Calculations on IrICl2 (space group C2/m) with HSE06 yield a calculated least direct gap of 2.55 eV.
With HSE06, we obtain for HfAs2O7 (space group R-3) a calculated least direct gap of 6.40 eV.
Calculations on NbO$_2$I (space group P2$_1$/m, #11) with HSE06 yield a calculated least direct gap of 1.93 eV.
With HSE06, we obtain for KCON (space group R-3c) a calculated least direct gap of 6.37 eV.
Calculations on BeNaH$_3$ (space group Pm-3m, #221) with r2SCAN yield a calculated least direct gap of 4.46 eV.
Calculations on CsSiCl3 (space group R3m) with r²SCAN+rVV10 yield a calculated least direct gap of 2.67 eV.
Calculations on NaAlF4 (space group Cmcm) with r2SCAN yield a calculated least direct gap of 7.97 eV.
With HSE06, we obtain for tantalum oxydichloride (TaOCl$_2$) (space group C2/m, #12) a calculated least direct gap of 1.91 eV.
Calculations on wurtzite GeSi (space group P6$_3$mc, #186) with HSE06 yield a calculated least direct gap of 1.06 eV, a density of 3.91 g/cm³ and an energy above competing phases of 32 meV/atom.
Calculations on boron monosulfide (BS) (space group I4/m, #87) with HSE06 yield a calculated least direct gap of 3.30 eV.
Experiment gives NbS3 (type II, P21/m) a band gap of 0.38 eV (Peierls gap 2Δ of the charge-density-wave state). Calculations on niobium trisulphide-I with HSE06 yield a calculated least direct gap of 1.44 eV.
Calculations on CuCsS (space group Cmcm, #63) with HSE06 yield a calculated least direct gap of 2.77 eV, a density of 3.65 g/cm³ and an energy above competing phases of -35 meV/atom.
With HSE06, we obtain for NbCs$_3$O$_4$ (space group I-42m, #121) a calculated least direct gap of 4.94 eV.
With r2SCAN, we obtain for SrSi(PO4)2 (space group P-3) a calculated least direct gap of 7.07 eV.
Calculations on ZnLi$_3$NCl$_2$ (space group R3m, #160) with HSE06 yield a calculated least direct gap of 1.79 eV.
Calculations on Sn(NH3)F2 (space group Cm) with HSE06+D3 yield a calculated least direct gap of 4.68 eV, a density of 3.17 g/cm³ and an energy above competing phases of 34 meV/atom.